Computed values

Task: estimate the GGA-PBE result for a neutral vacant Ge site (next to 2 Ge and 2 Si) in Ge₅Si (space group Cm, monoclinic) (30 atoms/cell) (remark: doubtful).
Answer: net spin magnetisation per cell 0.370 μ_B and largest atomic spin magnetic moment 0.056 μ_B

Q: What does HSE06@PBE give for a H-on-O substitution (site 2 of 3) in GeSi₂O₆ (space group C2, monoclinic) (with 16.7% hydrogen)?
A: The calculated width of the largest electronic gap close to EF is 3.570 eV, the calculated highest occupied to lowest unoccupied eigenvalue gap is 1.788 eV, the net spin magnetisation per cell is 1 μ_B and the largest atomic spin magnetic moment is 0.210 μ_B.

Task: estimate the GGA-PBE result for TiPdSi2 (space group Pmn21) (remark: doubtful: it includes the strain energy of another functional's geometry).
Answer: formation energy from the elements -0.50 eV per atom

Task: estimate the PET-OMAD-S (machine-learned potential) result for a neutral vacant C site (site 3 of 4) in Ta₇NbC₈ (space group C2/m, monoclinic) (32-atom cell, chemical potentials of the pure elements).
Answer: formation energy 0.45 eV

Task: estimate the GGA-PBEsol result for In₂Ga₂AlAs₅(100) surface (space group Imm2, orthorhombic) (4.1 Å thick film).
Answer: surface formation energy 0.53 J/m2

Q: What does DFT-LDA give for SnHfGeSiO8 (space group Pm)?
A: The electron band mass is 0.33 m₀.

Q: What does r²SCAN give for a Bi-on-Sr substitution in Sr₂ZnN₂ (space group I4/mmm, tetragonal) (1 of 10 replaced)?
A: The substitution energy is 3.36 eV.

Q: What does DFT-LDA give for lithium cuprate(010) surface (space group Immm, orthorhombic) (7.2 Å thick film)?
A: The surface formation energy is 0.77 J/m2.